Simulation summary

r2SCAN+rVV10 gives an isolated Au adatom on Cu(100) under 3% biaxial tensile strain an energy change when the adatom swaps with a surface atom of 0.143 eV.
r²SCAN predicts that an extra Co atom in amorphous Sc2O3 (charge +2, mean over cells) (remark: a learned potential made the glass) has a Bader net charge qB of Co at the initial site of the migration path of 1.25 e, a total magnetic moment in the initial state of migration of 3 Bohr magnetons, a closest-atom distance from Co at the starting site for migration of 1.91 angstrom and a host strain energy at the start of the migration path of 2.86 eV.
rev-vdW-DF2 predicts that the band of the antisymmetric C-H stretch of CH3 bonded to N (the higher in wavenumber of 2 such; 2 modes per cell) at the reacting site after the step N-Hf(NH2)(NMe2)2* + NH3 → N-Hf(NH2)2(NMe2)* + HNMe2 (earlier: Hf(NMe2)4 binds at N-H and loses NMe2 as HNMe2, then NH3 replaces the grafted group's NMe2 with NH2, releasing HNMe2) on β-Si3N4(0001) with 6.0 NH2 and 6.0 NH per nm² (1.5 nm² cell) (remark: such values missed their lab check in r2SCAN+rVV10; the product may have lower forms) has an intensity-weighted mean harmonic frequency of 2984 cm^-1.
r2SCAN + T-matrix and Boltzmann transport gives Er on In's site in bixbyite In2O3 [Ia-3] (C2-symmetric In site, charge +2, no free-carrier scattering, 1e20 defects/cm³) (remark: this method missed its lab check on dopants that give free carriers; the defect's scattering is probably a little low) an average defect scattering rate of 0.5 THz phonons from the force-constant difference alone of 0.085 ns⁻¹, an average defect scattering rate of 1 THz phonons from the force-constant difference alone of 1.3 ns⁻¹, an average defect scattering rate of 1.5 THz phonons from the force-constant difference alone of 7.0 ns⁻¹, an average defect scattering rate of 2 THz phonons from the force-constant difference alone of 26 ns⁻¹, an average defect scattering rate of 3 THz phonons from the force-constant difference alone of 73 ns⁻¹ and an average defect scattering rate of 4 THz phonons from the force-constant difference alone of 76 ns⁻¹.
HSE06 on r2SCAN+rVV10 geometries predicts that La,V co-doped antipolar orthorhombic Pbca ZrO2 with 3.12% La and 3.12% V on the cation sites (cell and ions relaxed to zero stress, single Zr30LaVO64 SQS cell) (remark: not checked against measurements) has a highest occupied level relative to that of the polar Pca2_1 phase, aligned at the anions of -0.10 eV and a CBM relative to the polar Pca21 phase's CBM, anion-aligned of -0.22 eV.
PBEsol ΔSCF on r2SCAN+rVV10 geometries predicts that a C atom (in C2H6In; bonded to 3 H and In; one of 2 alike) of the adsorbed product of the step InMe3 → InMe2* + Me* on bare Ge(100), with buckled dimers (p(2×2)) (coverage 0.78 per nm²) (remark: its lab check passed, but had no case like this; the product may have lower forms) has an EB(C 1s) (adsorbate-free surface E_vac = 0, calibrated to one experimental line) of 287.98 eV.
HSE06-D3(BJ)//r2SCAN+rVV10 gives the reaction O-Ru(C5H5)* + O3 → O-Ru(C5H5O3)* (oxidant's insertion; following O-H* + RuCp2 → O-Ru(C5H5)* + CpH; the grafted Ru is bonded to one O and one OH of the surface) on α-cristobalite SiO2(101) terminated by 4.9 non-geminal single silanol groups per nm² (lateral cell area of 1.63 nm²) (remark: not checked against measurements) an energy change on going from the separated reactants to the product of -1.45 eV.
RPBE on r2SCAN geometries predicts that substitutional platinum on the silicon site (PtSi) in orthorhombic titanium disilicide [Cmcm] (most stable of the symmetry-inequivalent sites) (remark: not checked against measurements) has a solution energy of Pt relative to bulk Pt and bulk Si of -0.98 eV.
harmonic transition-state theory on rev-vdW-DF2 gives the reaction H2* → 2 H* on Al/Cu-terminated θ-CuAl2(101) (remark: this method missed its lab check on barriers; only an estimate, as no saddle converged) a log10(k1/s⁻¹), forward step, T = 200 °C of 3.5, a log10(k1/s⁻¹), forward step, T = 300 °C of 4.6, a log10(k1/s⁻¹), forward step, T = 400 °C of 5.3, a log10 of the site-normalized backward rate constant in s⁻¹ at unit coverages, 300 °C of 3.9 and a log10 of the reaction probability per gas-surface collision at 300 °C of -6.8.
G0W0 from r2SCAN + r2SCAN relaxation energies gives substitutional selenium on the oxygen site (SeO) in zircon (ZrSiO4) (remark: an unsure finite-size correction; a charge may not be stable; the host's gap may be too narrow; not converged with the cell's size; not checked against measurements) a transition level (+6/+5) above Ev of 1.27 eV and a transition level (+5/+4) above Ev of 1.30 eV.
ωB97M-V//ωB97X-D3(BJ) gives the gas-phase dissociation SnF(hmds)⁺ → SnF + hmds⁺ (rearranged) (hmds: bis(trimethylsilyl)amido) (remark: not checked against measurements) a ΔE_diss(0 K) of 1.06 eV.
LAK ΔSCF on r2SCAN geometries gives an O atom (of a hydroxyl; neighbours Ga at 1.95 Å (which has 4 O), In at 2.23 Å (6 O); H at 0.982 Å; 0.98 Å from the defect) at an O vacancy holding two H (charge +2; as one H on metal and a hydroxyl; the missing O was bonded to 1 In and 2 Ga; nearest metals Ga at 1.8 Å, Ga at 1.9 Å, In at 2.3 Å, Ga at 3.1 Å and Ga at 3.3 Å) in In-Ga-O in the amorphous phase (In:Ga at. ratio 1:5) (remark: a learned potential made the glass; without the cell's charged background, about 0.2 eV higher per unit of positive charge) a XPS chemical shift ΔEb of the O 1s level relative to its mean in the defect-free film of 1.30 eV.
r²SCAN predicts that an O atom (bonded to 3 Ga; 3.74 Å from the defect) at an O vacancy (charge 0; the missing O was bonded to 3 Ga; nearest metals Ga at 1.6 Å, Ga at 1.8 Å, Ga at 2.1 Å, Ga at 3.1 Å and Ga at 3.3 Å) in amorphous Ga2O3 (a-Ga2O3) (remark: not checked against measurements; a learned potential made the glass; with the core hole its sign may differ) has an O 1s XPS binding energy shift (initial-state approximation) referenced to the mean of all O sites in the defect-free film of 0.14 eV and an initial-state O 1s core-level shift (CLS) from the same atom's binding energy in the pristine structure of -0.03 eV.
PW6B95-D3(BJ)//ωB97X-D3(BJ) predicts that an intermediate of the gas-phase ligand exchange Mo(CH2CHCH2)Cp(CO)2 + Al(CH3)2Cl → MoCpCl(CO)2 + Al(CH2CHCH2)(CH3)2 (on the singlet surface, new bonds made with the old ones still present) (remark: not checked against measurements) has an enthalpy at 298 K with respect to the infinitely separated reactants of 8.1 kJ mol⁻¹.
DD-RSH-CAM gives substitutional iron on the aluminum site (FeAl) in cubic ordered In0.25Al0.75P [P-43m] (alloy with an ordered atomic arrangement) (remark: less sure for a partly filled d or f shell; this method missed its lab check) an acceptor level (0/-1) above Ev of 1.08 eV and an acceptor level (0/-1) below Ec of 1.47 eV.
rev-vdW-DF2 gives MoO2Cl2 adsorbed on Si-terminated Mo3Si(110) precovered with 14.8 H per nm² (lateral cell area: 1.35 nm²) (remark: the layer rearranges into a higher form than its reference, and a lower one may exist; an adsorbed state may be short-lived) a longest Mo-O bond length in the adsorbate of 2.08 angstrom.
r2SCAN+rVV10 predicts that HfO2:Sc (Pca2₁, 6.25% cation-site substitution, 1.56% of O sites vacant for charge balance) ((111)-oriented film at 0% epitaxial strain, biaxial, one Hf30Sc2O63 special quasirandom structure, uniform switching through the t-phase) (remark: not checked against measurements) has a ΔEsw (switching barrier) of 67.5 meV per formula unit, an energy of the switched state relative to the initial state, with the dopant sites unchanged of 5.8 meV per formula unit, a c-axis spontaneous polarization, half the polarization change on switching of 50.3 μC/cm² and a spontaneous polarization in the film thickness direction of 29.3 μC/cm².
r²SCAN predicts that La_W substitutional defect in amorphous W2C (mean across local environments, one per site) (remark: not checked against measurements; a learned potential made the glass; some hops end in hardly any well; only 1 site gave a value; sites were chosen for an easy hop of the host's atom) has an Em into a neighbouring V_W of 0.33 eV.
r²SCAN gives substitutional osmium on the aluminum site (OsAl) in aluminium nitride (total spin moment of 3 μB in the -2 charge state and 2 μB in the -3 charge state) (remark: this method missed its lab check) a triple acceptor level (-2/-3) above Ev of 4.59 eV and a triple acceptor level (-2/-3) below Ec of 0.31 eV.
LAK on r2SCAN geometries predicts that the R3m phase of InGaZnO4 with antimony impurities occupying 4% of the zinc lattice sites (4.9×10²⁰ per cm³) (gallium and zinc occupying different crystal layers, neutral dopant superlattice, r2SCAN cell parameters of the undoped host, site symmetry m (Cs), SOC excluded) (remark: the same calculation in HSE06 missed its lab check) has a computed dopant-induced band-gap change ΔEg between host-derived band edges of 0.274 eV.
harmonic transition-state theory on rev-vdW-DF2 gives the reaction Ir(C2H4)2(Cp)* + O* → Ir(cyclo[CCHCHCHCH])(C2H4)2* + OH* on Ir(211) (remark: this method missed its lab check on barriers; an adsorbate's ring lies on the surface, and has nearly left its metal; the barrier may be too low, as DFT didn't follow the whole path; the barrier may be far too high, as the path may not begin at the reactant's lowest pose) a log10 of the forward rate constant in s⁻¹ at 200 °C, per site at unit coverages of -7.3, a log10 of the forward rate constant in s⁻¹ at 300 °C, per site at unit coverages of -3.8, a log10 of the forward rate constant in s⁻¹ at 400 °C, per site at unit coverages of -1.3 and a log10 of the site-normalized backward rate constant in s⁻¹ at unit coverages, 300 °C of -7.8.
LAK on r2SCAN geometries predicts that a Ga atom (bonded to 4 O; 3.07 Å from the defect) (the higher in coupling of 2 such) at an O vacancy (charge +2; the missing O was bonded to 1 Ga and 2 Zn; nearest metals Zn at 2.3 Å, Zn at 2.4 Å, Zn at 2.9 Å, Ga at 3.0 Å and Ga at 3.1 Å) in amorphous oxide with a metal composition of In:Ga:Zn = 1:3:6 (remark: such values missed their lab check; a learned potential made the glass; includes a lasting rearrangement of the glass) has a ⁷¹Ga C_Q of 18.0 MHz.
r2SCAN+rVV10 predicts that sphalerite-type AlN with Ca and Sn occupying 4.17% and 4.17% of the cation sublattice, respectively (cell and ions relaxed to zero stress, single Al44Ca2Sn2N48 SQS cell) has a N effective coordination number of 3.9 and an average first-shell bond length of N of 1.904 angstrom.
DD-PBE0 on r2SCAN geometries gives Ir_i in amorphous TiSi2O6 (q = +3, midgap Fermi level, mean over the most stable site in each supercell) (remark: not checked against measurements; a learned potential made the glass; the glass settled further in some cells) a formation energy with μ_Ir set to the energy of an isolated Ir atom of -2.44 eV.